| crystal | space group | case | theory | remark | result | observed |
|---|---|---|---|---|---|---|
| HfZr2GeO8 | R-3m | - | PBEsol | doubtful | conduction-band effective mass 2.04 m₀ | - |
| CdZnSSe | P3m1 | - | PBEsol | - | calculated density 5.093 g/cc; avg. NN distance r_NN 2.438 angstrom; lattice parameter a 4.033 angstrom; ⟨d_NN⟩ (Cd site, 4-fold coordination) 2.549 angstrom | - |
| ordered In0.5Ga0.5Sb | P3m1 | - | PET-OMAD-S+D3(BJ) (machine-learned potential) | - | VRH shear modulus G 21.60 GPa; Young's modulus E in the Hill approximation 56.44 GPa; single-crystal elastic constant C11 77.27 GPa; single-crystal elastic constant C12 36.04 GPa; single-crystal elastic constant C13 29.03 GPa; single-crystal elastic constant C33 95.85 GPa | - |
| BaBiO2Br | I4mm | uniaxially strained by +1% along [110] | PBEsol+D3(BJ) | - | cell volume per atom 21.4 Å³ per atom | - |
| Au2CdMnCl6 | R3 | - | HSE03 | - | net spin moment 0.50 Bohr magnetons per atom | - |
| ZrS3 | P21/m | - | r2SCAN+rVV10 | - | cell volume per atom 20.9 Å³ per atom | - |
| MnAu | Pm-3m | - | PBEsol | not the ground state | D(E) averaged from about 0.2 eV below to about 0.2 eV above E_F 0.608 states/eV per atom; mean Fermi velocity ⟨v_F⟩ 6.209 10⁵ m/s; spin polarisation of the electronic states near the Fermi level -48.34 %; maximum spin magnetic moment on a single atom 3.730 μB | MnAu (CsCl type, tetragonally distorted at room temperature, P4/mmm): ordered moment = 4.6 μB (for Mn, extrapolated to 0 K) |
| Sr2MgGe2O7 melilite | - | - | rigid-ion Morse (force field) | - | cell volume per atom 15.7 Å³ per atom | - |
| Ba3SrO2I4 | Cm | -1.2% uniaxial strain along [010] | PBE | - | lattice parameter a 15.59 angstrom; cell parameter along the b axis 6.734 angstrom; c-axis lattice parameter 7.857 angstrom; calculated density 4.725 g/cc; avg. NN distance r_NN 2.893 angstrom; shortest bond length from O to its first coordination sphere 2.389 angstrom | - |
| LaAu | Cmcm | - | vdW-DF2 | - | D(E) averaged from about 0.2 eV below to about 0.2 eV above E_F 0.900 states/eV per atom; mean Fermi velocity ⟨v_F⟩ 4.111 10⁵ m/s | - |
| Ta5Ge3 | I4/mcm | +1.2% biaxial strain in the (001) plane | PBEsol | - | lattice parameter a 6.680 angstrom; c-axis lattice parameter 11.85 angstrom; calculated density 14.10 g/cc; avg. NN distance r_NN 2.637 angstrom; shortest bond length from Ge to its first coordination sphere 2.583 angstrom; distance from Ge to its farthest first-shell neighbor 2.962 angstrom | unstrained Ta5Ge3 (α, tetragonal, I4/mcm): a = 6.6, c = 12.01 Å |
| ordered W0.5Mo0.5N | P3m1 | - | LDA | - | cell volume per atom 9.8 Å³ per atom | - |